α-cristobalite SiO2(101) with 4.9 single silanols per nm², band of the Si-O stretch of OH bonded to Si (the lower in wavenumber of 2 such; one mode per cell) at the reacting site after the step O-SiMe3* + ZnEt2 → O-ZnEt* + SiMe3Et (earlier: SiMe3(NMe2) binds at O-H and loses NMe2 as HNMe2), 1.6 nm² cell / rev-vdW-DF2 (remark: not checked against measurements; the product may have lower forms) / infrared intensity per cell for polarization perpendicular to the surface 85 km/mol
bare copper (111) substrate, band of the C-C stretch of CH bonded to two C and Cu (mixed with the bend of CH bonded to two C and Cu; C-C stretch of CH bonded to two C; the higher in wavenumber of 2 such; one mode per cell) at the reacting site after the step RuCp2 → Ru(C5H5)* + C5H5*, 0.9 nm² cell / rev-vdW-DF2 (remark: not checked against measurements; the product may have lower forms) / infrared intensity per cell for polarization perpendicular to the surface 0.0 km/mol
HfO₂(-111) (monoclinic, hydroxylated, terminal OH 2.3/nm², bridging OH 2.3/nm²), band of the rock of CH3 bonded to In (the lower in wavenumber of 2 such; 2 modes per cell) at the reacting site after the step O-H* + InMe3 → O-InMe2* + CH4, 1.3 nm² cell / GGA-PBEsol (remark: not checked against measurements; another conformer than in r2SCAN+rVV10; noisy force constants; the product may have lower forms) / infrared intensity per cell for polarization perpendicular to the surface 2.4 km/mol
a-InGaZnO₄ (6.9 OH/nm²), band of the bend of OH bonded to In and Zn (the higher in wavenumber of 2 such; one mode per cell) at the reacting site after the step O-H* + O-SiH2(NHtBu)* → (O)2SiH2* + tBuNH2 (earlier: SiH2(NHtBu)2 binds at O-H and loses NHtBu as tBuNH2), 1.2 nm² cell / GGA-PBEsol (remark: not checked against measurements; one small patch, and a learned potential made the glass; the product may have lower forms) / infrared intensity per cell for polarization perpendicular to the surface 0.4 km/mol
bare molybdenum (110) substrate, band of the C-C stretch of CH3 bonded to C (2 modes per cell) at the reacting site after the step ZnEt2 → ZnEt* + Et*, 1.1 nm² cell / GGA-PBEsol (remark: not checked against measurements; the product may have lower forms) / infrared intensity per cell for polarization perpendicular to the surface 0.6 km/mol
otherwise H-terminated Si(110), band of the Si-H stretch of SiH3 bonded to Ge (one mode per cell) at the reacting site after the step Si2H6(g) → SiH3* + SiH3* (at two bonded surface atoms (bare Si and bare Ge)), 1.3 nm² cell / rev-vdW-DF2 (remark: not checked against measurements; the product may have lower forms) / infrared intensity per cell for polarization perpendicular to the surface 0.0 km/mol
bare β-Si3N4(0001), band of the Si-N stretch of N bonded to two C and Si (mixed with the symmetric N-C stretch of CH3 bonded to N; one mode per cell) at the reacting site after the step SiMe3(NMe2) → SiMe3* + NMe2*, 1.5 nm² cell / GGA-PBEsol (remark: not checked against measurements; the product may have lower forms) / infrared intensity per cell for polarization perpendicular to the surface 3.1 km/mol
hydroxylated α-Al2O3(0001), with 15.3 bridging OH per nm², band of the antisymmetric Hf-O stretch of O bonded to two Al and Hf (mixed with the skeletal bend at Al bonded to six O; one mode per cell) at the reacting site before the step O-H* + (O)2HfCl2* → (O)3HfCl* + HCl (earlier: HfCl4 binds at O-H and loses Cl as HCl, then the grafted group loses Cl as HCl to another O-H), 1.4 nm² cell / GGA-PBEsol (remark: not checked against measurements; less sure, as it couples to atoms that were held; rough, from few k-points) / IIR per cell (in-plane, x + y) 420 km/mol
bare tungsten (110) substrate, band of the antisymmetric W-O stretch of O bonded to Mo and two W (one mode per cell) at the reacting site before the step MoO2Cl* → MoO2* + Cl* (earlier: MoO2Cl2 dissociates at its bond to Cl), 1.1 nm² cell / r2SCAN+rVV10 (remark: not checked against measurements; other bonds also changed, which the equation doesn't show) / infrared intensity per cell for polarization perpendicular to the surface 1.1 km/mol
bare iridium (111) substrate, band of the Ir-H stretch of IrH bonded to 9 Ir (one mode per cell) at the reacting site after the step H2O → OH* + H* (H2O dissociates at a bond to H), 1.0 nm² cell / r2SCAN+rVV10 (remark: not checked against measurements; the product may have lower forms) / infrared intensity per cell for polarization perpendicular to the surface 4.5 km/mol